Within RS-DDH, MgTlAsCl6 [P312] is found to have a theoretical band gap of 4.92 eV.
CoNi2Ag [No. 166] was studied in rev-vdW-DF2, where its magnetic moment per atom equals 0.72 μB/atom.
Within HSE12s+SOC, PdAgO2 [No. 53] (remark: doubtful: a missing or small moment may come from starting with too little spin, or none) is found to have a theoretical band gap of 0.00 eV.
L12 TiIr3 [No. 221] (+2% biaxial strain in the (001) plane) was studied in GGA-PBEsol (remark: without LO-TO splitting), where its maximum zone-center phonon frequency (no LO-TO splitting) equals 212 cm-1.
Within LAK, chalcopyrite ZnSiP2 is found to have a theoretical minimum vertical band gap of 1.935 eV. Experimentally, it has a smallest direct gap of 3.03 eV (80 K, thermoreflection).
Cs2TeI6 [No. 225] was studied in PET-MAD-S 1.6 (machine-learned potential), where its mean atomic volume equals 46.2 A^3/atom.
GaAl3N3As [No. 156] was studied in N12, where its theoretical band gap equals 0.00 eV.
Within r²SCAN, Ba4PtP [P2/m] (-1% biaxial strain in the (010) plane) is found to have a lowest Γ-point phonon frequency excluding acoustic modes (imaginary reported as negative) of 46.85 cm-1.
Within PET-MAD-S 1.6 (machine-learned potential), Ti2MoZr6N3 [C2/m] (-2% uniaxial strain along [010]) (remark: without LO-TO splitting) is found to have a maximum zone-center phonon frequency (no LO-TO splitting) of 680 cm-1.
Within GGA-PBEsol, HgBr3 [No. 5] is found to have a cell parameter a of 12.11 Å, a unit-cell parameter b of 6.278 Å, a crystallographic density Dx of 5.098 g/cm^3, an average distance from each atom to its closest neighbor of 2.594 Å and a conventional unit cell angle β of 122.7 degrees.
Within HSE06, PbZn3SeTe3 [Pmm2] is found to have a mean atomic volume of 31.4 A^3/atom.
Within r²SCAN, TiRuCoGa [No. 216] is found to have a lowest Γ-point phonon frequency excluding acoustic modes (imaginary reported as negative) of 227.7 cm-1.